{"formula": "ruthenium", "sg": "P63/mmc, no. 194", "case": "Si_Ru-C_i pair, supercell of 96 sites, d_pair = 2.05 Å, no host neighbors in common, CN(C–Ru) = 5", "xc": "PBEsol on rescaled r2SCAN geometries", "remark": "not checked against measurements; the interaction reaches far, so further shells and periodic images may matter", "binding energy (positive if they attract) [eV]": -0.162}
{"formula": "Mo", "sg": "Im-3m", "case": "Si-H pair (Si on Mo's site and interstitial H), 108-site supercell, 4.75 Å apart, sharing 1 host neighbour, H beside 4 Mo", "xc": "PBEsol on rescaled r2SCAN geometries", "remark": "not checked against measurements", "binding energy (positive if they attract) [eV]": 0.015}